[r²SCAN] amorphous InGaZnO4 cooled from the melt at 3 K/ps, In atom (bonded to 5 O; to 6 O without the defect; 2.75 Å from the defect) at interstitial H (charge -1; as a hydroxyl; nearest metals Ga at 2.4 Å, Ga at 2.4 Å, In at 2.6 Å, In at 2.7 Å and In at 2.9 Å) (remark: such values missed their lab check, which had only other elements; a learned potential made the glass; metals trap two of the electrons, and in HSE06 such forms are almost never as stable as charge +1): quadrupole coupling C_Q of ¹¹⁵In = 382 MHz, field-gradient asymmetry η = 0.17